{"formula": "the product complex of the gas-phase abstraction Co(tmeda)Cl2 + O → Co(CH3N(CH2)CH2CH2N(CH3)CH3)Cl2 + OH", "case": "quartet; tmeda: tetramethylethylenediamine", "xc": "ωB97X-D3(BJ)", "d(C–H) for the bond broken by the reaction [angstrom]": 3.58, "MBO of the C–H bond that breaks in the reaction": 0.00, "O-H bond distance (bond that forms during the reaction) [angstrom]": 0.96, "O–H Mayer BO (bond made in the reaction)": 0.98}